Calculated properties

Compound & Symmetry & Method & Result \\
\hline
tetragonal GaGe$_2$Sb & I$\bar{4}$2d, tetragonal & DFT-PBEsol & elastic constant C$_{33}$ 89.64 GPa; elastic constant C$_{44}$ 42.46 GPa; VRH Poisson's ratio 0.246; Vickers hardness predicted by an empirical model 5.156 GPa; longitudinal acoustic velocity (polycrystalline average) 4.331 km/s; v$_t$ (polycrystal) 2.514 km/s \\
tetragonal YNi$_2$Zn$_4$ & P4$_2$/mnm, tetragonal & DFT-PBEsol & elastic constant C$_{33}$ 182.4 GPa; elastic constant C$_{44}$ 45.32 GPa; VRH Poisson's ratio 0.357; longitudinal acoustic velocity (polycrystalline average) 4.734 km/s; v$_t$ (polycrystal) 2.230 km/s; Θ$_D$ (elastic) 305.5 K \\
rhombohedral Pt$_3$AuSb$_8$ & R$\bar{3}$, rhombohedral & DFT-PBEsol & elastic constant C$_{33}$ 167.9 GPa; elastic constant C$_{44}$ 62.93 GPa; VRH Poisson's ratio 0.297; longitudinal acoustic velocity (polycrystalline average) 4.118 km/s; v$_t$ (polycrystal) 2.213 km/s; Θ$_D$ (elastic) 258.6 K \\
tetragonal Zr$_4$PdAu & P4/mmm, tetragonal & DFT-r2SCAN & elastic constant C$_{33}$ 149.3 GPa; elastic constant C$_{44}$ 69.76 GPa; VRH Poisson's ratio 0.332; longitudinal acoustic velocity (polycrystalline average) 4.644 km/s; v$_t$ (polycrystal) 2.328 km/s; Θ$_D$ (elastic) 283.6 K \\
Ni2In-type Zr$_2$Al & - & DFT-r2SCAN & elastic constant C$_{33}$ 200.4 GPa; elastic constant C$_{44}$ 63.97 GPa; VRH Poisson's ratio 0.267; longitudinal acoustic velocity (polycrystalline average) 5.749 km/s; v$_t$ (polycrystal) 3.240 km/s; Θ$_D$ (elastic) 391.7 K \\
hexagonal Y$_3$PtZn$_3$Si$_2$ & P$\bar{6}$2m, hexagonal & DFT-PBEsol & elastic constant C$_{33}$ 162.7 GPa; elastic constant C$_{44}$ 85.12 GPa; VRH Poisson's ratio 0.266; longitudinal acoustic velocity (polycrystalline average) 4.951 km/s; v$_t$ (polycrystal) 2.794 km/s; Θ$_D$ (elastic) 349.1 K \\
trigonal In$_3$SeF$_7$ & P3m1, trigonal & DFT (LDA) & elastic constant C$_{33}$ 18.48 GPa; elastic constant C$_{44}$ 2.29 GPa; VRH Poisson's ratio 0.298 \\
trigonal HfCo$_2$P$_2$ & P$\bar{3}$m1, trigonal & DFT-PBEsol & elastic constant C$_{33}$ 301.4 GPa; elastic constant C$_{44}$ 100.5 GPa; VRH Poisson's ratio 0.310; longitudinal acoustic velocity (polycrystalline average) 5.936 km/s; v$_t$ (polycrystal) 3.112 km/s; Θ$_D$ (elastic) 435.4 K \\
trigonal Ga$_2$AlNAs$_2$ & P3m1, trigonal & DFT-PBEsol & elastic constant C$_{33}$ 183.2 GPa; elastic constant C$_{44}$ 37.64 GPa; VRH Poisson's ratio 0.316; Vickers hardness predicted by an empirical model 5.265 GPa \\
tetragonal Al$_2$S$_2$Se & I4$_1$md, tetragonal & DFT-PBEsol & elastic constant C$_{33}$ 49.39 GPa; elastic constant C$_{44}$ 21.05 GPa; VRH Poisson's ratio 0.225; longitudinal acoustic velocity (polycrystalline average) 4.487 km/s; v$_t$ (polycrystal) 2.672 km/s; Θ$_D$ (elastic) 305.4 K \\
hexagonal LaZrNi$_4$Ga$_2$ & P$\bar{6}$m2, hexagonal & DFT-PBEsol & elastic constant C$_{33}$ 149.6 GPa; elastic constant C$_{44}$ 30.53 GPa; VRH Poisson's ratio 0.352 \\
rhombohedral VCoSi & R$\bar{3}$m, rhombohedral & DFT-PBEsol & elastic constant C$_{33}$ 303.6 GPa; elastic constant C$_{44}$ 111.5 GPa; VRH Poisson's ratio 0.303; longitudinal acoustic velocity (polycrystalline average) 7.340 km/s; v$_t$ (polycrystal) 3.904 km/s; Θ$_D$ (elastic) 549.9 K \\
Hf3ZrIn3 & P63/m & DFT-PBEsol & elastic constant C$_{33}$ 156.2 GPa; elastic constant C$_{44}$ 33.86 GPa; VRH Poisson's ratio 0.335; longitudinal acoustic velocity (polycrystalline average) 3.817 km/s; v$_t$ (polycrystal) 1.903 km/s; Θ$_D$ (elastic) 229.1 K \\
rhombohedral Hf$_2$WTiC$_4$ & R3m, rhombohedral & DFT-PBEsol & elastic constant C$_{33}$ 522.0 GPa; elastic constant C$_{44}$ 220.9 GPa; VRH Poisson's ratio 0.210; longitudinal acoustic velocity (polycrystalline average) 6.840 km/s; v$_t$ (polycrystal) 4.144 km/s; Θ$_D$ (elastic) 611.5 K \\
trigonal Hf$_2$ZrC$_2$N & P3m1, trigonal & DFT-PBEsol & elastic constant C$_{33}$ 491.6 GPa; elastic constant C$_{44}$ 203.9 GPa; VRH Poisson's ratio 0.195; longitudinal acoustic velocity (polycrystalline average) 6.813 km/s; v$_t$ (polycrystal) 4.194 km/s; Θ$_D$ (elastic) 599.5 K \\
trigonal CaBi$_2$O$_6$ & P$\bar{3}$1m, trigonal & DFT-PBEsol & elastic constant C$_{33}$ 85.58 GPa; elastic constant C$_{44}$ 38.88 GPa; VRH Poisson's ratio 0.297; longitudinal acoustic velocity (polycrystalline average) 4.494 km/s; v$_t$ (polycrystal) 2.413 km/s; Θ$_D$ (elastic) 327.4 K \\